Q: What does LDA + Kubo-Greenwood on PBEsol geometries give for amorphous Ni36Al24N40 (melt-quenched, begun with parallel moments, atoms at rest) (remark: the same calculation in PBEsol missed its lab check on glasses; the true value may be far higher, owing to localization; functionals differ widely on it; some light atoms bonded to each other; its elements have begun to separate, so it may depend on the cell's size; not fully relaxed; a learned potential made the glass)?
A: The residual resistivity of the parallel spin channel taken alone is 930 micro-ohm cm and the spin-resolved residual resistivity, spin antiparallel to the initial moments is 920 micro-ohm cm.

Task: estimate the r²SCAN + Kubo-Greenwood on PBEsol geometries result for oxygen atoms inserted at random interstitial positions in dicobalt silicide (Pnma) (defect-to-lattice-site ratio 12.0:100, initial spin moments aligned parallel, no thermal displacements, directional average) (remark: not checked against measurements; the host has few or slow carriers, so it may be off severalfold; any ferromagnetism of this host is weak, and may not be real; this functional tends to overestimate metals' moments).
Answer: ρ0↑ (↑ = spin parallel to the starting moments) 330 micro-ohm cm and spin-down residual resistivity (spin antiparallel to the initial moments) 730 micro-ohm cm

Task: estimate the r²SCAN + Kubo-Greenwood on PBEsol geometries result for randomly placed Ta atoms on Al sites in NiAl (Pm-3m) (2.8 per 100 lattice sites, or 6% of the Al sites, begun with parallel moments, atoms at rest, averaged over directions) (remark: this functional tends to overestimate metals' moments).
Answer: ρ0↑ (↑ = spin parallel to the starting moments) 59 micro-ohm cm and spin-down residual resistivity (spin antiparallel to the initial moments) 59 micro-ohm cm

Q: What does LDA + Kubo-Greenwood on PBEsol geometries give for random vacancies on the Si sublattice of yttrium monosilicide (Cmcm) (12% of Si sites or 6.2 defects per 100 total sites, initial magnetic moments parallel, no phonons, isotropic average) (remark: relaxed without spin)?
A: The ρ0↑ (↑ = spin parallel to the starting moments) is 270 micro-ohm cm and the spin-down residual resistivity (spin antiparallel to the initial moments) is 270 micro-ohm cm.